- AlNbO3 in Pmn21, temperature: 300: Boltzmann equation in PET-MAD, on a structure that the potential relaxed and DFT didn't share of the lattice thermal conductivity that is tunnelling between modes at 300 K by the Boltzmann equation in a learned potential 0.36 %, share of the heat-carrying phonons' scattering that is by four-phonon collisions at 300 K by the Boltzmann equation in a learned potential 1.9 %, free path beyond which half of the heat is carried at 300 K by the Boltzmann equation in a learned potential 51.1 nm, lattice thermal conductivity along a at 300 K by the Boltzmann equation in a learned potential 66.13 W/(m K), lattice thermal conductivity along b at 300 K by the Boltzmann equation in a learned potential 7.59 W/(m K), lattice thermal conductivity along c at 300 K by the Boltzmann equation in a learned potential 48.98 W/(m K)
- PbCu2O2 in C2/c, temperature: 300: Boltzmann equation in PET-MAD, on a structure that the potential relaxed and DFT didn't share of the lattice thermal conductivity that is tunnelling between modes at 300 K by the Boltzmann equation in a learned potential 5.25 %, share of the heat-carrying phonons' scattering that is by four-phonon collisions at 300 K by the Boltzmann equation in a learned potential 20.7 %, free path beyond which half of the heat is carried at 300 K by the Boltzmann equation in a learned potential 18.4 nm, lattice thermal conductivity along a at 300 K by the Boltzmann equation in a learned potential 2.55 W/(m K), lattice thermal conductivity along b at 300 K by the Boltzmann equation in a learned potential 2.78 W/(m K), lattice thermal conductivity along c at 300 K by the Boltzmann equation in a learned potential 3.28 W/(m K)
- GaAl2SbAs2 in P3m1, temperature: 300: Boltzmann equation in PET-MAD, on a structure that the potential relaxed and DFT didn't share of the lattice thermal conductivity that is tunnelling between modes at 300 K by the Boltzmann equation in a learned potential 0.75 %, share of the heat-carrying phonons' scattering that is by four-phonon collisions at 300 K by the Boltzmann equation in a learned potential 10.9 %, free path beyond which half of the heat is carried at 300 K by the Boltzmann equation in a learned potential 202.9 nm, lattice thermal conductivity along a at 300 K by the Boltzmann equation in a learned potential 36.52 W/(m K), lattice thermal conductivity along b at 300 K by the Boltzmann equation in a learned potential 36.52 W/(m K), lattice thermal conductivity along c at 300 K by the Boltzmann equation in a learned potential 17.90 W/(m K)
- Cd2InPS2 in Cmc21, temperature: 300: Boltzmann equation in PET-MAD, on a structure that the potential relaxed and DFT didn't share of the lattice thermal conductivity that is tunnelling between modes at 300 K by the Boltzmann equation in a learned potential 1.00 %, share of the heat-carrying phonons' scattering that is by four-phonon collisions at 300 K by the Boltzmann equation in a learned potential 25.0 %, free path beyond which half of the heat is carried at 300 K by the Boltzmann equation in a learned potential 185.1 nm, lattice thermal conductivity along a at 300 K by the Boltzmann equation in a learned potential 8.69 W/(m K), lattice thermal conductivity along b at 300 K by the Boltzmann equation in a learned potential 10.89 W/(m K), lattice thermal conductivity along c at 300 K by the Boltzmann equation in a learned potential 12.45 W/(m K)
- BaCu2SiTe4 in P3121, temperature: 300: Boltzmann equation in PET-MAD, on a structure that the potential relaxed and DFT didn't share of the lattice thermal conductivity that is tunnelling between modes at 300 K by the Boltzmann equation in a learned potential 13.99 %, share of the heat-carrying phonons' scattering that is by four-phonon collisions at 300 K by the Boltzmann equation in a learned potential 7.0 %, free path beyond which half of the heat is carried at 300 K by the Boltzmann equation in a learned potential 37.9 nm, lattice thermal conductivity along a at 300 K by the Boltzmann equation in a learned potential 1.08 W/(m K), lattice thermal conductivity along b at 300 K by the Boltzmann equation in a learned potential 1.08 W/(m K), lattice thermal conductivity along c at 300 K by the Boltzmann equation in a learned potential 1.17 W/(m K)
- Zn3P2O8 in P21/c, temperature: 300: Boltzmann equation in PET-MAD, on a structure that the potential relaxed and DFT didn't share of the lattice thermal conductivity that is tunnelling between modes at 300 K by the Boltzmann equation in a learned potential 21.11 %, share of the heat-carrying phonons' scattering that is by four-phonon collisions at 300 K by the Boltzmann equation in a learned potential 9.1 %, free path beyond which half of the heat is carried at 300 K by the Boltzmann equation in a learned potential 12.1 nm, lattice thermal conductivity along a at 300 K by the Boltzmann equation in a learned potential 2.35 W/(m K), lattice thermal conductivity along b at 300 K by the Boltzmann equation in a learned potential 2.19 W/(m K), lattice thermal conductivity along c at 300 K by the Boltzmann equation in a learned potential 2.07 W/(m K)
- La2O2Te in P-3m1, temperature: 300: Boltzmann equation in PET-MAD, on a structure that the potential relaxed and DFT didn't share of the lattice thermal conductivity that is tunnelling between modes at 300 K by the Boltzmann equation in a learned potential 2.00 %, share of the heat-carrying phonons' scattering that is by four-phonon collisions at 300 K by the Boltzmann equation in a learned potential 7.0 %, free path beyond which half of the heat is carried at 300 K by the Boltzmann equation in a learned potential 26.2 nm, lattice thermal conductivity along a at 300 K by the Boltzmann equation in a learned potential 6.70 W/(m K), lattice thermal conductivity along b at 300 K by the Boltzmann equation in a learned potential 6.70 W/(m K), lattice thermal conductivity along c at 300 K by the Boltzmann equation in a learned potential 8.51 W/(m K)
- VFeRuAl in F-43m, temperature: 300: Boltzmann equation in PET-MAD, on a structure that the potential relaxed and DFT didn't share of the lattice thermal conductivity that is tunnelling between modes at 300 K by the Boltzmann equation in a learned potential 0.00 %, share of the heat-carrying phonons' scattering that is by four-phonon collisions at 300 K by the Boltzmann equation in a learned potential 4.0 %, free path beyond which half of the heat is carried at 300 K by the Boltzmann equation in a learned potential 74.3 nm, lattice thermal conductivity along a at 300 K by the Boltzmann equation in a learned potential 35.00 W/(m K), lattice thermal conductivity along b at 300 K by the Boltzmann equation in a learned potential 35.00 W/(m K), lattice thermal conductivity along c at 300 K by the Boltzmann equation in a learned potential 35.00 W/(m K)
- Be3SeS2 in Imm2, temperature: 300: Boltzmann equation in PET-MAD, on a structure that the potential relaxed and DFT didn't share of the lattice thermal conductivity that is tunnelling between modes at 300 K by the Boltzmann equation in a learned potential 0.11 %, share of the heat-carrying phonons' scattering that is by four-phonon collisions at 300 K by the Boltzmann equation in a learned potential 4.0 %, free path beyond which half of the heat is carried at 300 K by the Boltzmann equation in a learned potential 211.7 nm, lattice thermal conductivity along a at 300 K by the Boltzmann equation in a learned potential 55.86 W/(m K), lattice thermal conductivity along b at 300 K by the Boltzmann equation in a learned potential 81.17 W/(m K), lattice thermal conductivity along c at 300 K by the Boltzmann equation in a learned potential 57.04 W/(m K)
- Hf4TeO11 in P-1, temperature: 300: Boltzmann equation in PET-MAD, on a structure that the potential relaxed and DFT didn't share of the lattice thermal conductivity that is tunnelling between modes at 300 K by the Boltzmann equation in a learned potential 11.09 %, share of the heat-carrying phonons' scattering that is by four-phonon collisions at 300 K by the Boltzmann equation in a learned potential 7.9 %, free path beyond which half of the heat is carried at 300 K by the Boltzmann equation in a learned potential 27.6 nm, lattice thermal conductivity along a at 300 K by the Boltzmann equation in a learned potential 3.32 W/(m K), lattice thermal conductivity along b at 300 K by the Boltzmann equation in a learned potential 7.28 W/(m K), lattice thermal conductivity along c at 300 K by the Boltzmann equation in a learned potential 3.08 W/(m K)
- IrGaSi in Cmce, temperature: 300: Boltzmann equation in PET-MAD, on a structure that the potential relaxed and DFT didn't share of the lattice thermal conductivity that is tunnelling between modes at 300 K by the Boltzmann equation in a learned potential 6.00 %, share of the heat-carrying phonons' scattering that is by four-phonon collisions at 300 K by the Boltzmann equation in a learned potential 3.0 %, free path beyond which half of the heat is carried at 300 K by the Boltzmann equation in a learned potential 33.7 nm, lattice thermal conductivity along a at 300 K by the Boltzmann equation in a learned potential 5.15 W/(m K), lattice thermal conductivity along b at 300 K by the Boltzmann equation in a learned potential 5.11 W/(m K), lattice thermal conductivity along c at 300 K by the Boltzmann equation in a learned potential 4.98 W/(m K)
- MgTe in P63mc, temperature: 300: Boltzmann equation in PET-MAD, on a structure that the potential relaxed and DFT didn't share of the lattice thermal conductivity that is tunnelling between modes at 300 K by the Boltzmann equation in a learned potential 0.28 %, share of the heat-carrying phonons' scattering that is by four-phonon collisions at 300 K by the Boltzmann equation in a learned potential 20.4 %, free path beyond which half of the heat is carried at 300 K by the Boltzmann equation in a learned potential 142.0 nm, lattice thermal conductivity along a at 300 K by the Boltzmann equation in a learned potential 12.81 W/(m K), lattice thermal conductivity along b at 300 K by the Boltzmann equation in a learned potential 12.81 W/(m K), lattice thermal conductivity along c at 300 K by the Boltzmann equation in a learned potential 16.38 W/(m K)
- CaMgS2 in R-3m, temperature: 300: Boltzmann equation in PET-MAD, on a structure that the potential relaxed and DFT didn't share of the lattice thermal conductivity that is tunnelling between modes at 300 K by the Boltzmann equation in a learned potential 2.42 %, share of the heat-carrying phonons' scattering that is by four-phonon collisions at 300 K by the Boltzmann equation in a learned potential 17.7 %, free path beyond which half of the heat is carried at 300 K by the Boltzmann equation in a learned potential 14.7 nm, lattice thermal conductivity along a at 300 K by the Boltzmann equation in a learned potential 9.21 W/(m K), lattice thermal conductivity along b at 300 K by the Boltzmann equation in a learned potential 9.21 W/(m K), lattice thermal conductivity along c at 300 K by the Boltzmann equation in a learned potential 11.15 W/(m K)
- SnAs2 in C2/m, temperature: 300: Boltzmann equation in PET-MAD, on a structure that the potential relaxed and DFT didn't share of the lattice thermal conductivity that is tunnelling between modes at 300 K by the Boltzmann equation in a learned potential 0.32 %, share of the heat-carrying phonons' scattering that is by four-phonon collisions at 300 K by the Boltzmann equation in a learned potential 12.4 %, free path beyond which half of the heat is carried at 300 K by the Boltzmann equation in a learned potential 94.4 nm, lattice thermal conductivity along a at 300 K by the Boltzmann equation in a learned potential 9.06 W/(m K), lattice thermal conductivity along b at 300 K by the Boltzmann equation in a learned potential 25.34 W/(m K), lattice thermal conductivity along c at 300 K by the Boltzmann equation in a learned potential 4.69 W/(m K)
- Ba3SrAlAsO8 in Pc, temperature: 300: Boltzmann equation in PET-MAD, on a structure that the potential relaxed and DFT didn't share of the lattice thermal conductivity that is tunnelling between modes at 300 K by the Boltzmann equation in a learned potential 37.29 %, share of the heat-carrying phonons' scattering that is by four-phonon collisions at 300 K by the Boltzmann equation in a learned potential 12.1 %, free path beyond which half of the heat is carried at 300 K by the Boltzmann equation in a learned potential 8.5 nm, lattice thermal conductivity along a at 300 K by the Boltzmann equation in a learned potential 0.91 W/(m K), lattice thermal conductivity along b at 300 K by the Boltzmann equation in a learned potential 1.14 W/(m K), lattice thermal conductivity along c at 300 K by the Boltzmann equation in a learned potential 0.83 W/(m K)
- ScSbO4 in I41md, temperature: 300: Boltzmann equation in PET-MAD, on a structure that the potential relaxed and DFT didn't share of the lattice thermal conductivity that is tunnelling between modes at 300 K by the Boltzmann equation in a learned potential 2.06 %, share of the heat-carrying phonons' scattering that is by four-phonon collisions at 300 K by the Boltzmann equation in a learned potential 3.8 %, free path beyond which half of the heat is carried at 300 K by the Boltzmann equation in a learned potential 64.3 nm, lattice thermal conductivity along a at 300 K by the Boltzmann equation in a learned potential 17.44 W/(m K), lattice thermal conductivity along b at 300 K by the Boltzmann equation in a learned potential 17.44 W/(m K), lattice thermal conductivity along c at 300 K by the Boltzmann equation in a learned potential 24.22 W/(m K)
- Sm3AsO7 in C2/m, temperature: 300: Boltzmann equation in PET-OMat, on a structure that the potential relaxed and DFT didn't share of the lattice thermal conductivity that is tunnelling between modes at 300 K by the Boltzmann equation in a learned potential 21.21 %, share of the heat-carrying phonons' scattering that is by four-phonon collisions at 300 K by the Boltzmann equation in a learned potential 5.9 %, free path beyond which half of the heat is carried at 300 K by the Boltzmann equation in a learned potential 50.6 nm, lattice thermal conductivity along a at 300 K by the Boltzmann equation in a learned potential 2.65 W/(m K), lattice thermal conductivity along b at 300 K by the Boltzmann equation in a learned potential 1.67 W/(m K), lattice thermal conductivity along c at 300 K by the Boltzmann equation in a learned potential 2.35 W/(m K)
- YAl(BO3)2 in R-3, temperature: 300, grain: 20: Boltzmann equation in PET-MAD, on a structure that the potential relaxed and DFT didn't share of the lattice thermal conductivity that is tunnelling between modes at 300 K by the Boltzmann equation in a learned potential 5.02 %, share of the heat-carrying phonons' scattering that is by four-phonon collisions at 300 K by the Boltzmann equation in a learned potential 3.5 %, free path beyond which half of the heat is carried at 300 K by the Boltzmann equation in a learned potential 35.2 nm, lattice thermal conductivity along a at 300 K by the Boltzmann equation in a learned potential 9.22 W/(m K), lattice thermal conductivity along b at 300 K by the Boltzmann equation in a learned potential 9.22 W/(m K), lattice thermal conductivity along c at 300 K by the Boltzmann equation in a learned potential 8.75 W/(m K)
- AlVO4 in Cmcm, temperature: 300: Boltzmann equation in PET-MAD, on a structure that the potential relaxed and DFT didn't share of the lattice thermal conductivity that is tunnelling between modes at 300 K by the Boltzmann equation in a learned potential 2.00 %, share of the heat-carrying phonons' scattering that is by four-phonon collisions at 300 K by the Boltzmann equation in a learned potential 3.7 %, free path beyond which half of the heat is carried at 300 K by the Boltzmann equation in a learned potential 43.6 nm, lattice thermal conductivity along a at 300 K by the Boltzmann equation in a learned potential 25.29 W/(m K), lattice thermal conductivity along b at 300 K by the Boltzmann equation in a learned potential 21.97 W/(m K), lattice thermal conductivity along c at 300 K by the Boltzmann equation in a learned potential 18.70 W/(m K)
- Mg4W3Mo3O16 in P3m1, temperature: 300: Boltzmann equation in PET-MAD, on a structure that the potential relaxed and DFT didn't share of the lattice thermal conductivity that is tunnelling between modes at 300 K by the Boltzmann equation in a learned potential 1.78 %, share of the heat-carrying phonons' scattering that is by four-phonon collisions at 300 K by the Boltzmann equation in a learned potential 2.5 %, free path beyond which half of the heat is carried at 300 K by the Boltzmann equation in a learned potential 81.0 nm, lattice thermal conductivity along a at 300 K by the Boltzmann equation in a learned potential 17.83 W/(m K), lattice thermal conductivity along b at 300 K by the Boltzmann equation in a learned potential 17.83 W/(m K), lattice thermal conductivity along c at 300 K by the Boltzmann equation in a learned potential 6.95 W/(m K)
- SiC in F-43m, temperature: 300, grain: 20: Boltzmann equation in PET-MAD, on a structure that the potential relaxed and DFT didn't share of the lattice thermal conductivity that is tunnelling between modes at 300 K by the Boltzmann equation in a learned potential 1.34 %, share of the heat-carrying phonons' scattering that is by four-phonon collisions at 300 K by the Boltzmann equation in a learned potential 2.0 %, free path beyond which half of the heat is carried at 300 K by the Boltzmann equation in a learned potential 664.2 nm, lattice thermal conductivity along a at 300 K by the Boltzmann equation in a learned potential 484.34 W/(m K), lattice thermal conductivity along b at 300 K by the Boltzmann equation in a learned potential 484.34 W/(m K), lattice thermal conductivity along c at 300 K by the Boltzmann equation in a learned potential 484.34 W/(m K) [experimental value: thermal conductivity 4.9 W/(cm K) (β)]
- ordered LaAs0.5P0.5 in R-3m, temperature: 300: Boltzmann equation in PET-MAD, on a structure that the potential relaxed and DFT didn't share of the lattice thermal conductivity that is tunnelling between modes at 300 K by the Boltzmann equation in a learned potential 0.78 %, share of the heat-carrying phonons' scattering that is by four-phonon collisions at 300 K by the Boltzmann equation in a learned potential 7.9 %, free path beyond which half of the heat is carried at 300 K by the Boltzmann equation in a learned potential 40.9 nm, lattice thermal conductivity along a at 300 K by the Boltzmann equation in a learned potential 8.85 W/(m K), lattice thermal conductivity along b at 300 K by the Boltzmann equation in a learned potential 8.85 W/(m K), lattice thermal conductivity along c at 300 K by the Boltzmann equation in a learned potential 10.67 W/(m K)
- BaLaTaVO6 in Pc, temperature: 300: Boltzmann equation in PET-OMat, on a structure that the potential relaxed and DFT didn't share of the lattice thermal conductivity that is tunnelling between modes at 300 K by the Boltzmann equation in a learned potential 18.79 %, share of the heat-carrying phonons' scattering that is by four-phonon collisions at 300 K by the Boltzmann equation in a learned potential 7.9 %, free path beyond which half of the heat is carried at 300 K by the Boltzmann equation in a learned potential 29.4 nm, lattice thermal conductivity along a at 300 K by the Boltzmann equation in a learned potential 2.26 W/(m K), lattice thermal conductivity along b at 300 K by the Boltzmann equation in a learned potential 2.20 W/(m K), lattice thermal conductivity along c at 300 K by the Boltzmann equation in a learned potential 2.00 W/(m K)
- LiAlSiTe4 in Pm, temperature: 300: Boltzmann equation in PET-MAD, on a structure that the potential relaxed and DFT didn't share of the lattice thermal conductivity that is tunnelling between modes at 300 K by the Boltzmann equation in a learned potential 1.00 %, share of the heat-carrying phonons' scattering that is by four-phonon collisions at 300 K by the Boltzmann equation in a learned potential 10.0 %, free path beyond which half of the heat is carried at 300 K by the Boltzmann equation in a learned potential 34.9 nm, lattice thermal conductivity along a at 300 K by the Boltzmann equation in a learned potential 6.89 W/(m K), lattice thermal conductivity along b at 300 K by the Boltzmann equation in a learned potential 10.49 W/(m K), lattice thermal conductivity along c at 300 K by the Boltzmann equation in a learned potential 1.65 W/(m K)